DFT results

C (Fd-3m), Ge on C's site, neutral, 1e20 defects/cm³ by HSE06 (partly with r2SCAN force constants) + T-matrix and Boltzmann transport (remark: the same calculation in r2SCAN missed its lab check) -> average inverse phonon lifetime due to defects at 4 THz 1.6 ns⁻¹, average inverse phonon lifetime due to defects at 6 THz 17 ns⁻¹, average inverse phonon lifetime due to defects at 8 THz 310 ns⁻¹, average inverse phonon lifetime due to defects at 12 THz 120 ns⁻¹, average inverse phonon lifetime due to defects at 16 THz 91 ns⁻¹, average inverse phonon lifetime due to defects at 24 THz 95 ns⁻¹
3C-silicon carbide, aluminum at the carbon position (Al_C), defect charge +3, 2S = 2, off-center Al (vacancy-interstitial-like geometry), n_def = 1×10²⁰ cm⁻³, phonon-carrier scattering not included by PBEsol (partly with r2SCAN force constants) + T-matrix and Boltzmann transport (remark: the same calculation in r2SCAN missed its lab check on dopants that give free carriers; the defect's scattering is probably a little low; leaves out scattering by the defect's spin or reorientation; from a small supercell, whose images affect the defect strongly) -> average inverse phonon lifetime due to defects at 2 THz 1.5 ns⁻¹, average inverse phonon lifetime due to defects at 3 THz 13 ns⁻¹, average inverse phonon lifetime due to defects at 4 THz 150 ns⁻¹, average inverse phonon lifetime due to defects at 6 THz 230 ns⁻¹, average inverse phonon lifetime due to defects at 8 THz 190 ns⁻¹, average inverse phonon lifetime due to defects at 12 THz 200 ns⁻¹